Crystal	System	Method	Remark	Result
adsorbate-free diamond(001)-2×1	neutral N atom on C's site, slab model with a 1.01 nm² lateral cell	r2SCAN+rVV10	a carrier lies partly on the slab's underside; its electronic state is in doubt; the reference's carrier lies at the surface, so it depends on that one's depth	average bond distance ⟨r⟩ to the surrounding host atoms for N in the second atomic plane 1.54 Å; ⟨d(N–host)⟩, layer 3, between dimer rows 1.59 Å; ⟨d(N–host)⟩, layer 4, between dimer rows 1.60 Å; average N bond length to host neighbours, layer 4 (under a dimer row) 1.54 Å
clean (110) surface of InP	reaction N (adatom) + P (top layer) → N (top layer) + P (adatom) (incorporation of an adatom), slab model with a 1.47 nm² lateral cell	r2SCAN+rVV10	-	average N-surface bond length for an adsorbed N atom 1.83 Å